Simulation summary

crystal, space group, system, functional, remark, result
4H-SiC, P6₃mc, "pair made of F replacing C and vanadium replacing Si, 4H polytype, charge -1, spin 3/2, on the hexagonal site of Si and the quasi-cubic site of C, about Cs symmetry, nucleus: V with 1 F at 1.97 Å and 3 C at 2.04 to 2.13 Å, part of the defect and with the most spin", HSE, -, N↑ − N↓ in the atom's Voronoi cell 2.244 electrons; site-projected net spin of s character (PAW sphere) 0.020 electrons; p-projected spin magnetization within the atom's PAW sphere 0.043 electrons; integrated d spin density inside the atomic PAW sphere 2.035 electrons
one Zr atom on free-standing monolayer 1T-PtSe2 with one Pt vacancy, -, where it lands from above, r2SCAN+rVV10, this method missed its lab check; the atom pulls one of the sheet's from its place, "vertical displacement from the sheet midplane, upward positive 0.13 Å"
the product complex of the gas-phase abstraction RuF5 + GeH3 → RuF4 + GeH3F, -, quintet, PW6B95-D3(BJ)//ωB97X-D3(BJ), not checked against measurements, relative enthalpy at 298 K (vs. separated reactants) -343.5 kJ mol⁻¹
"slab model of the monoclinic Hf₀.₅Zr₀.₅O₂ (1̄11) surface (P21/c, free-standing, 6 cation layers)", -, "Hf and Zr in alternate planes, bare, doped with 1 Be for Hf and 1 O vacancy per 44 Å² cell, dopants in the outermost cation layer", one-shot HSE06 on r2SCAN+rVV10 orbitals and geometries, the same calculation in r2SCAN+rVV10 missed its lab check, "segregation energy per Be atom from the film center, negative if favored -1.974 eV per Be"
B on Si's site with added H near the interface of SiO2 on Si0.75Ge0.25(001) strained to Si, -, 3.5 Å into the Si0.75Ge0.25 from interface 1, r²SCAN, one site in one model; not checked against measurements, "energy change upon passivation, with atoms supplied by or released as H₂ molecules and the Fermi energy at the center of the Si₀.₇₅Ge₀.₂₅ bandgap (negative when exothermic) 0.63 eV"
"bare germanium (001) wafer surface, 2×1 reconstructed", -, "reaction In (second layer) + Ge (top layer) → In (top layer) + Ge (second layer) (direct exchange between the top two layers; the two bonded atoms swap places directly, with no adatom or vacancy to help), 2.56 nm² cell", transition-state theory on HSE06-D3(BJ)//r2SCAN+rVV10, not checked against measurements; its electronic state is in doubt; the reference surface relaxed to a lower form, log10(k/s⁻¹) at 300 °C 5.0; log10(k/s⁻¹) at 400 °C 6.2; log10(k/s⁻¹) at 500 °C 7.1
α-cristobalite SiO2(101) with 4.9 single silanols per nm², -, "O atom (in C4H10O2Sb; bonded to C and Sb; accepting an H bond from O) of the adsorbed product of the step O-H* + Sb(OEt)3 → O-Sb(OEt)2* + EtOH, coverage 0.61 per nm²", r2SCAN ΔSCF on r2SCAN+rVV10 geometries, "its lab check passed, but had no case like this; the product may have lower forms; less sure, as electrons probably drifted into a level that the hole pulls down", "E_B(O 1s) (adsorbate-free surface E_vac = 0, calibrated to one experimental line) 537.19 eV; XPS chemical shift of O 1s from the substrate component -0.78 eV; core-hole screening contribution to the O 1s BE shift relative to the substrate signal -0.68 eV"
O-deficient orthorhombic Pca2_1 HfO₂ with uncompensated vacancies on 1.56% of the O sites, -, "clamped to the polar phase's (001) plane at 0% biaxial strain, in its own lowest orientation, Hf32O63 cell", LDA, not checked against measurements, relative energy (polar Pca2_1 film = 0) 0.0 meV per formula unit
the reaction CH3* → CH2* + H* on Si-terminated NiSi2(111) precovered with 3.5 CH3 per nm², -, 1.15 nm² cell, rev-vdW-DF2, not checked against measurements, "energy change of the surface reaction, each species adsorbed on its own 0.87 eV"
the aqueous cleavage of the Ge-O bond of Ge(OGeH3)(OH)2-OGeH3 (a cluster model of GeO2) by OH⁻, -, "3 further explicit waters, etchant at 1 mol/L, associative path", LC-ωPBE-D3(BJ)/SMD//B3LYP-D4, this method missed its lab check, Gibbs energy of activation at 25 °C taken as the largest increase from the reactants or any preceding minimum 37.6 kJ mol⁻¹; log10 of the per-bond transition state theory rate in s⁻¹ at 25 °C in 1 M etchant 6.2
lithium in place of an niobium atom in amorphous NbN, -, mean over sites, r²SCAN, a learned potential made the glass, Bader charge of Li 0.88 e; Bader atomic volume of Li 3.0 Å³; magnetic moment of Li 0 μB; separation of the lithium atom from its closest neighbor 2.08 Å
monoclinic HfO₂, P2₁/c, "pair made of Lu replacing Hf and Ti replacing Hf (Lu_{Hf}–Ti_{Hf}), charge +1, spin 1, about C1 symmetry, nucleus: Lu with 7 O at 2.14 to 2.30 Å, part of the defect, 3.88 Å from the atom with the most spin", HSE, the isotropic part lacks core polarization, isotropic ¹⁷⁵Lu hyperfine coupling a -16.9 MHz; anisotropic ¹⁷⁵Lu hyperfine constant b (A∥ = a + 2b) -0.51 MHz
vapor-phase ligand metathesis of SiF₄ with BCl₃ giving SiClF₃ and BCl₂F, -, -, ωB97M-V//ωB97X-D3(BJ), -, "κ_Eckart (highest TS, 100 °C) 1; κ_Eckart (highest TS, 200 °C) 1; κ_Eckart (highest TS, 300 °C) 1; κ_Eckart (highest TS, 400 °C) 1"
amorphous In-Zn oxide (In:Zn = 5:1), -, "O atom (bonded to 4 In; 3.50 Å from the defect) at interstitial H (charge -1; as H on metal; nearest metals In at 1.9 Å, In at 2.0 Å, In at 2.9 Å, In at 3.1 Å and In at 3.3 Å)", r²SCAN, such values missed their lab check; a learned potential made the glass; usually not the lowest form at this charge; includes a lasting rearrangement of the glass, NQCC C_Q for ¹⁷O 2.27 MHz; quadrupolar asymmetry 0.83
reaction Ru(acac)2(CO)2* → Ru(acac)2(CO)* + CO* on Ru(0001) precovered with 5.0 CH3 per nm², -, "1.59 nm² cell, acac: acetylacetonate", harmonic transition-state theory on RPBE//rev-vdW-DF2, "may be too fast, as any rise to the separated fragments isn't counted; the reactant is unbound in this method, so this means little", "200 °C forward rate constant, log10(k/s⁻¹) 10.0; 300 °C forward rate constant, log10(k/s⁻¹) 10.5; 400 °C forward rate constant, log10(k/s⁻¹) 10.8"
pristine (010) surface of β-Ga₂O₃, -, "ordered monolayer of the thiol C4H10S (R-SH → RS* + H*, R = butyl, H* on a surface anion), 1.46 molecules per nm², 1 per cell", rev-vdW-DF2, "not checked against measurements; the uncoated surface has a lower, rebuilt form", "ΔE_rxn per molecule (vs uncoated surface + gas, negative if favourable) -2.99 eV; area-normalized reaction energy with respect to the uncoated substrate and the vapor (negative values favorable) -4.3 eV/nm²"